Simulation summary

At the PBEsol level, a two-dimensional crystal of Sb2SeTe2 (-1.5% in-plane biaxial strain) shows a ΔE vs. the undeformed cell of 3.759 meV atom⁻¹ and a mean in-plane 2D stress (positive = tensile) of -1.335 N/m.